trigonal ordered Mo0.5W0.5N (P-3m1); PW91 (remark: doubtful: it includes the strain energy of another functional's geometry); relative energy vs. the P-6m2 ordering with 12% heteroatomic pairs 0.187 meV per atom